r2SCAN predicts that a neutral Au interstitial in tetragonal Cs$_2$AuBr$_7$ (I4/mmm, #139) (30-atom supercell, referenced to the pure elements) (remark: doubtful: the cell, or its vacuum, may be too small for this result) has a defect formation energy of 1.2 eV.

r²SCAN+D3(BJ)-ATM+SOC predicts that a neutral Ca interstitial in Ca3Sn (P63/m) (24-atom cell) has a density of states within about 0.4 eV of the Fermi level of 0.567 states/eV per atom.